Simulation summary

* monoclinic Ge2 O6 Ti1 [C2, no. 5]: rigid-ion Morse (force field) volume per atom 17.6 A^3/atom
* orthorhombic Co1 Pd1 [Pmmm, no. 47]: PET-OMat-S (machine-learned potential) volume per atom 13.3 A^3/atom
* tetragonal Mg1 O2 Zn1 [P4/mmm, no. 123]: PBE+D3 volume per atom 9.7 A^3/atom
* monoclinic S2 Se3 Te1 Zn6 [C2, no. 5]: PBEsol volume per atom 22.1 A^3/atom